Computed values

Crystal, Space group, System, Theory, Remark, Result
TaTe2, P6_3/mmc, "atomically thin sheet, 2 layers", rSCAN, -, workfunction 5.11 eV
SnGeCSi2, Cm, -, DFT (PBEsol), -, average volume per atom 18.2 Å^3/atom
TaWMo2, Fm-3m, "(110) facet, 9.0 Å film", DFT (PBEsol), doubtful, density of states N(E) averaged over approximately EF ± 0.2 eV 0.691 states/eV per atom
HfZrSiGeO8, I-4m2, -, SevenNet-l3i5 (machine-learned potential), -, average volume per atom 11.6 Å^3/atom